Compound	Space group	Case	Theory	Remark	Result	expt.
Cu$_{2}$Y$_{3}$	Cmmm, orthorhombic	-	SOGGA	-	cell volume per atom 23 Å^3/atom	-
La$_{2}$SbTe	P4/mmm, tetragonal	-	PET-OMat-S (machine-learned potential)	-	polycrystalline shear modulus in the Voigt-Reuss-Hill approximation 25.86 GPa; aggregate Young's modulus Y (VRH) 67.01 GPa; elastic constant C$_{11}$ 87.69 GPa; elastic constant C$_{12}$ 60.26 GPa; elastic constant C$_{13}$ 14.09 GPa; elastic constant C$_{33}$ 139.6 GPa	-
Os$_{2}$Ca$_{2}$Si$_{2}$C	C2/m, monoclinic	-	SCAN+rVV10	-	formation energy per atom -0.5 eV per atom	-
Ga$_{2}$Au$_{2}$YSr	P$\bar{3}$m1, trigonal	-	MACE-MPA-0 (machine-learned potential)	-	formation energy per atom -0.8 eV per atom	-
NbPd2Al3	P4/mmm	-	PET-OMAD-S (machine-learned potential)	-	cell volume per atom 15 Å^3/atom	-
IrBa$_{2}$O$_{4}$	I4/mmm, tetragonal	+3.6% [100]/[001] shear strain	HSE06	-	lowest optical-branch frequency at the BZ center (negative for an imaginary mode) 94.24 cm-1	-
Ti5TaAu2	P-4m2	-	PET-OMat-S (machine-learned potential)	-	bulk modulus K 147 GPa	-
Sc$_{2}$CuO	R3m, rhombohedral	-	HSE06	-	formation energy per atom -1.4 eV per atom	-
Sc4ZrRh	P4/mmm	-	TM	-	cell volume per atom 22 Å^3/atom	-
cubic mercuric telluride	F$\bar{4}$3m, cubic	-	HISS	-	theoretical direct gap E$_{g}$,dir 0.242 eV	band gap 0.0 eV (300 K)
Zn2CdHgS3Se	Amm2	-	r2SCAN	-	formation energy per atom -0.7 eV per atom	-
Cd$_{2}$SiS$_{4}$	I$\bar{4}$2m, tetragonal	under uniaxial strain of +3% in the [100] direction	vdW-DF3-opt1	-	cell volume per atom 24 Å^3/atom	-
PbSnTe$_{2}$	P4/mmm, tetragonal	-	PBEsol	-	PbTe–SnTe mixing energy (Fm$\bar{3}$m endmembers as reference) 6.880 meV per atom	-
Al$_{4}$ZrY	F$\bar{4}$3m, cubic	-	PBEsol	without LO-TO splitting	highest Γ-point phonon frequency 442 cm-1	-
SnInAgMg	P3m1, trigonal	-	SOGGA	-	electronic DOS in a window of about ±0.2 eV centered on the Fermi energy 0.289 states/eV per atom; Fermi-surface average of v$_{F}$ 9.529 10⁵ m/s	-
LaLiOS	P4/nmm, tetragonal	-	r2SCAN	doubtful: two programs disagree under PBEsol	κ$_{L}$,c(300 K) 3.190 W/mK	-
W$_{5}$NbTa$_{2}$	P$\bar{4}$m2, tetragonal	-	revTPSS	-	theoretical bandgap 0.0 eV	-
Na$_{4}$Br$_{3}$I	Pm$\bar{3}$m, cubic	-	HSE06	-	formation energy per atom -1.7 eV per atom	-
GaZnPdRu	F$\bar{4}$3m, cubic	-	r2SCAN+rVV10	-	cell volume per atom 13 Å^3/atom	-
Cu$_{3}$Ag$_{2}$Ir	P2/m, monoclinic	-	r2SCAN	-	lowest optical-branch frequency at the BZ center (negative for an imaginary mode) 57.23 cm-1	-
WNbTa$_{4}$	C2/m, monoclinic	+1.6% biaxial strain parallel to (010)	r2SCAN	-	lowest optical-branch frequency at the BZ center (negative for an imaginary mode) 105.3 cm-1	-
WRh2	Immm	-	PBEsol+DMFT	-	maximum long-time d-shell magnetic moment in the paramagnetic phase 0.061 μ_B; maximum instantaneous local moment of a d shell 1.269 μ_B; m*/m$_{band}$ 1.112	-
NaNbS3	R-3	-	PBEsol	-	elastic constant C$_{13}$ 15.02 GPa; elastic constant C$_{33}$ 34.22 GPa; elastic constant C$_{44}$ 10.54 GPa; Poisson's ratio (Hill) 0.312; longitudinal sound velocity v$_{l}$ (polycrystalline) 4.095 km/s; transverse elastic wave velocity in the polycrystal 2.138 km/s	-
SnPtTe$_{3}$S	P3m1, trigonal	under uniaxial strain of +1% in the [11$\bar{2}$0] direction	SCAN+rVV10	-	electronic DOS in a window of about ±0.2 eV centered on the Fermi energy 0.426 states/eV per atom; strain energy E$_{s}$ 0.466 meV per atom; uniaxial stress (tension positive) 0.602 GPa	-